First-principles data

triclinic C$_{17}$H$_{17}$N$_{3}$O$_{4}$ (P1) by r2SCAN+rVV10 => hole mass along an axis tilted 11° from [1$\bar{1}$$\bar{1}$] 1.6 mₑ, hole mass along an axis tilted 9° from [101] 3.2 mₑ, effective hole mass at 20 degrees from the direction perpendicular to the a–c plane 3.7 mₑ
triclinic TlWP$_{2}$O$_{8}$ (P$\bar{1}$) by r2SCAN+U => effective hole mass at 23 degrees from the direction perpendicular to the a–c plane 2.9 mₑ, m$_{h}$ at 4° to [100] 10 mₑ, valence-band hole effective mass at an angle of 5° to the reciprocal axis c* 43 mₑ
monoclinic Na$_{4}$GeSe$_{4}$·14H$_{2}$O (C2) by r2SCAN+rVV10 => valence-band hole effective mass at an angle of 21° to the reciprocal axis c* 17 mₑ, hole mass along an axis tilted 5° from [10$\bar{1}$] 31 mₑ
trigonal Y$_{2}$CBr$_{2}$ (P$\bar{3}$m1) by r2SCAN+rVV10 => hole eff. mass (ab plane) 1.4 mₑ, m*$_{h}$,∥c 28 mₑ
trigonal SnCa$_{2}$Te$_{3}$ (P$\bar{3}$m1) by r2SCAN+rVV10 => hole eff. mass (ab plane) 0.49 mₑ, m*$_{h}$,∥c 0.30 mₑ
trigonal TiAgTlBr$_{6}$ (P312) by r2SCAN+rVV10 => hole eff. mass (ab plane) 1.1 mₑ, m*$_{h}$,∥c 1.1 mₑ
orthorhombic Eu$_{3}$Ba$_{3}$NaSi$_{6}$O$_{20}$ (Ama2) by r2SCAN => hole effective mass along a 10 mₑ, m*$_{h}$,∥c 44 mₑ
tetragonal Ta$_{2}$TiO$_{6}$ (P4$_{2}$/mnm) by r2SCAN+U => hole eff. mass (ab plane) 7.3 mₑ, m*$_{h}$,∥c 10 mₑ
tetragonal Sr$_{8}$As$_{5}$H (I$\bar{4}$) by r2SCAN+rVV10 => hole eff. mass (ab plane) 0.97 mₑ, m*$_{h}$,∥c 1.4 mₑ
Rb2CuCl4 (Cmce) by r2SCAN+rVV10 => m*$_{h}$,∥c 0.66 mₑ, hole eff. mass (b direction) 0.66 mₑ
triclinic SnPdAg$_{2}$F$_{8}$ (P$\bar{1}$) by r2SCAN => hole mass along an axis tilted 2° from [1$\bar{1}$0] 1.8 mₑ, hole effective mass m$_{h}$* at 4° from [001] 13 mₑ
Na4Ho3YSe8 (R-3m) by r2SCAN+rVV10 => hole eff. mass (ab plane) 0.54 mₑ, m*$_{h}$,∥c 2.9 mₑ